Calculated properties

1. diamond cubic Si in Fd-3m, Se on Si's site next to Te on Si's site, charge +1, spin 1/2, about C3v symmetry, nucleus: Si with 3 Si at 2.33 to 2.35 Å and 1 Te at 2.57 Å, 4.83 Å from the atom with the most spin, mean of 3 alike: DD-PBE0 on HSE06 geometries (remark: probably depends on the cell's size; sensitive to the k-mesh; the isotropic part lacks core polarization) ²⁹Si isotropic hf coupling (Axx + Ayy + Azz)/3 -2.19 MHz, axial spin-dipolar term b of the ²⁹Si A-tensor (A∥ = a_iso + 2b) -1.35 MHz
2. 3C-silicon carbide in F-43m, Cr replacing Si (Cr_Si), 3C polytype, charge +1, spin 1/2, about D2d symmetry, nucleus: Si with 4 C at 1.88 to 1.89 Å, 4.36 Å from the atom with the most spin, mean of 4 alike: DD-PBE0 on HSE06 geometries (remark: the isotropic part lacks core polarization) ²⁹Si isotropic hf coupling (Axx + Ayy + Azz)/3 -0.87 MHz, axial spin-dipolar term b of the ²⁹Si A-tensor (A∥ = a_iso + 2b) -0.24 MHz
3. beta-silicon nitride, Tc replacing Si (Tc_Si), charge +1, spin 1, about Cs symmetry, nucleus: Si with 4 N at 1.72 to 1.73 Å, 3.0 Å from the atom with the most spin, mean of 2 alike: PBEsol on HSE06 geometries (remark: the isotropic part lacks core polarization) ²⁹Si isotropic hf coupling (Axx + Ayy + Azz)/3 -9.30 MHz, axial spin-dipolar term b of the ²⁹Si A-tensor (A∥ = a_iso + 2b) -1.18 MHz
4. hafnium silicate (HfSiO4) in I4_1/amd, Mn replacing Hf (Mn_Hf), charge +1, spin 2, about Cs symmetry, nucleus: Si with 4 O at 1.59 to 1.64 Å, 2.64 Å from the atom with the most spin: DD-PBE0 on HSE06 geometries (remark: the ground state is unsure; the isotropic part lacks core polarization) ²⁹Si isotropic hf coupling (Axx + Ayy + Azz)/3 -4.37 MHz, axial spin-dipolar term b of the ²⁹Si A-tensor (A∥ = a_iso + 2b) -0.83 MHz
5. o-hafnium oxide in Pca2_1, Si replacing Hf next to Sc replacing Hf (Si_Hf–Sc_Hf), charge 0, spin 1/2, about C1 symmetry, nucleus: Si with 6 O at 1.77 to 1.87 Å, part of the defect, 1.77 Å from the atom with the most spin: PBEsol on HSE06 geometries (remark: a lower, rearranged state exists; the electron may be partly the host's own; the isotropic part lacks core polarization) ²⁹Si isotropic hf coupling (Axx + Ayy + Azz)/3 28.6 MHz, axial spin-dipolar term b of the ²⁹Si A-tensor (A∥ = a_iso + 2b) -0.52 MHz
6. β-gallium oxide, Si replacing Ga next to Be replacing Ga (Si_Ga–Be_Ga), charge +1, spin 1/2, on the Ga site with 4 O at a mean 1.84 Å and the Ga site with 4 O at a mean 1.84 Å, about Cs symmetry, nucleus: Si with 4 O at 1.64 to 1.65 Å, part of the defect, 3.22 Å from the atom with the most spin: DD-PBE0 on HSE06 geometries (remark: the isotropic part lacks core polarization) ²⁹Si isotropic hf coupling (Axx + Ayy + Azz)/3 0.77 MHz, axial spin-dipolar term b of the ²⁹Si A-tensor (A∥ = a_iso + 2b) -0.48 MHz
7. HfZrO4 in Pc, Si on Hf's site next to Ta on Hf's site, polar orthorhombic phase, Hf and Zr in alternate (001) planes, charge 0, spin 1/2, about C1 symmetry, nucleus: Si with 4 O at 1.64 to 1.69 Å, part of the defect, 4.16 Å from the atom with the most spin: DD-PBE0 on HSE06 geometries (remark: this charge is never the stable one; the isotropic part lacks core polarization) ²⁹Si isotropic hf coupling (Axx + Ayy + Azz)/3 -0.04 MHz, axial spin-dipolar term b of the ²⁹Si A-tensor (A∥ = a_iso + 2b) -0.20 MHz
8. zinc-blende SiGe in F-43m, Cr on Si's site, an ordered alloy, charge -1, spin 3/2, about C3v symmetry, nucleus: Si with 4 Ge at 2.37 to 2.41 Å, 3.87 Å from the atom with the most spin, mean of 3 alike: r2SCAN on HSE06 geometries (remark: may be spin-contaminated; the isotropic part lacks core polarization) ²⁹Si isotropic hf coupling (Axx + Ayy + Azz)/3 -4.37 MHz, axial spin-dipolar term b of the ²⁹Si A-tensor (A∥ = a_iso + 2b) 0.27 MHz
9. sinoite (disilicon dinitride oxide), Bi replacing Si (Bi_Si), charge 0, spin 1/2, about C1 symmetry, nucleus: Si with 1 O at 1.63 Å and 3 N at 1.68 to 1.72 Å, 4.67 Å from the atom with the most spin: r2SCAN on HSE06 geometries (remark: the isotropic part lacks core polarization) ²⁹Si isotropic hf coupling (Axx + Ayy + Azz)/3 9.91 MHz, axial spin-dipolar term b of the ²⁹Si A-tensor (A∥ = a_iso + 2b) -0.64 MHz
10. quartz (silica) in P3_221, Sn replacing Si next to Al replacing Si (Sn_Si–Al_Si), charge 0, spin 1/2, about C1 symmetry, nucleus: Si with 4 O at 1.60 to 1.62 Å, 4.62 Å from the atom with the most spin: DD-PBE0 on HSE06 geometries (remark: HSE06, which gave the structure, may spread the hole too far; the isotropic part lacks core polarization) ²⁹Si isotropic hf coupling (Axx + Ayy + Azz)/3 0.65 MHz, axial spin-dipolar term b of the ²⁹Si A-tensor (A∥ = a_iso + 2b) -0.12 MHz